First-principles data

formula & space group & case & functional & remark & result \\
\hline
AlNaSi & P4/nmm & (100) surface, d_slab = 4.1 Å & MACE-MPA-0 (machine-learned potential) & - & E_surf 0.66 J m⁻² \\
Hf3ZrSe8 & P2/m & V substituting for Hf (site 2 of 2), 1 in 6 & PBE+D3(BJ) & doubtful: the moment doesn't fit the electron count, so bands are partly filled on this k-mesh & computed HOMO-LUMO energy gap ΔEHL 0.000 eV \\
InSc2N3 & I4/mmm & (110) surface, d_slab = 6.9 Å & PET-OMat-S (machine-learned potential) & - & E_surf 0.94 J m⁻² \\
WNb3Si8 & Immm & - & PBE & - & computed band gap Eg 0.00 eV \\
NiO & Fm-3m & neutral Ni vacancy, 32-atom cell & PBEsol & - & DOS within ~0.4 eV of EF 0.852 states/eV per atom; spin polarisation near the Fermi level -16.26 % \\
ZnCd2S3 & P3m1 & (11-20) surface, d_slab = 6.1 Å & PBE+D3(BJ) & - & ionization potential 5.96 eV \\
GeSc2Te4 & I-4m2 & - & PET-MAD-S 1.6 (machine-learned potential) & - & volume 29.5 Å3/atom \\
MgS2 & R-3m & (11-20) surface, d_slab = 3.9 Å & HSE06 & - & conduction band minimum below the vacuum level 3.46 eV \\
PtSnTe4 & P2/m & - & LDA & - & DOS within ~0.4 eV of EF 0.409 states/eV per atom \\
SnZnPb6Se3Te5 & Amm2 & - & AM05 & - & volume 30.8 Å3/atom \\
vacancy-ordered double perovskite Rb2TeCl6 & Fm-3m & (111) surface, d_slab = 6.1 Å & PBE & - & conduction band minimum below the vacuum level 3.47 eV \\
InScN2 & R-3m & (11-20) surface, d_slab = 6.5 Å & PBE & - & ionization potential 4.32 eV \\
CoNiSi4 & R-3m & Ge substituting for Si (4-fold site), 1 in 16 & PBEsol & - & DOS within ~0.4 eV of EF 0.202 states/eV per atom \\
CaGe & - & slab model of the (001) surface, thickness ~8 Å, Gd replacing the outermost Ca atoms & LDA & - & magnetization M 1.75 μB per atom \\
MnFe2Ni & P4mm & - & PBEsol & - & DOS within ~0.4 eV of EF 1.242 states/eV per atom; spin polarisation near the Fermi level -3.89 %; maximum site-projected spin moment 2.587 μ_B \\
Mg2AgSn2 & I41/amd & - & PBEsol & - & volume 23.1 Å3/atom \\
Ag2Na3Cl5 & Immm & neutral silver vacancy (V_Ag), 30-atom supercell & PBE+D3 & doubtful & total magnetic moment per cell 1 μ_B \\
alpha-B & R-3m & neutral native boron interstitial (B_i), 48-site supercell, all Δμ = 0 relative to the elemental phases & PET-MAD-S 1.6+D3(BJ) (machine-learned potential) & - & formation energy 2.30 eV \\
AlAs & - & neutral aluminum vacancy (V_Al), 54-atom supercell & PBE & doubtful: the moment doesn't fit the electron count, so bands are partly filled on this k-mesh & total magnetic moment per cell 1.248 μ_B; maximum site-projected spin moment 0.114 μ_B \\
Cu2O & Pn-3m & (111) surface, 12.2 Å film & PBEsol & - & E_surf 0.93 J m⁻² \\
TiTaZr2Si8 & C222 & - & LDA & - & computed band gap Eg 0.00 eV \\
LiC12 & P6/mmm & - & PBE+D4 & - & DOS within ~0.4 eV of EF 0.127 states/eV per atom \\
Sn2Ir & Fm-3m & antimony on the tin site (Sb_Sn), x_Sb = 25% & LAK & - & DOS within ~0.4 eV of EF 0.249 states/eV per atom \\
MgAgAs-type PtTiGe & - & neutral platinum on the titanium site (Pt_Ti), 24-site supercell, all Δμ = 0 relative to the elemental phases & PBEsol & doubtful: it includes the strain energy of another functional's geometry & formation energy 3.94 eV \\